| compound | space group | theory | remark | result |
|---|---|---|---|---|
| Mg2Mn2SeTe3 | P-4m2 | r2SCAN+rVV10 | not the ground state | direction-averaged hole mass m_h (harmonic mean) 0.622 m0; maximum site-projected spin moment 4.528 μ_B |
| Na3ZnF6 | C2/m | DFT-HSE06 | doubtful: this method may have relaxed the cell to another structure than the given one | electronic density of states near the Fermi level (within about 0.2 eV) 0.504 states/eV per atom |